Computed values

With rev-vdW-DF2, we obtain for the band of the scissor of CH2 bonded to C and Zn (one mode per cell) at the reacting site after the step Hf-O-H* + ZnEt2 → Hf-O-ZnEt* + C2H6 (earlier: HfCl4 binds at O-H and loses Cl as HCl, then H2O replaces the grafted group's Cl with OH, releasing HCl (three times)) on α-cristobalite SiO2(101) with a single-silanol density of 4.9 nm⁻² (supercell cross-section 1.6 nm²) (remark: such values missed their lab check in r2SCAN+rVV10; the product may have lower forms) a harmonic wavenumber of 1401 cm^-1.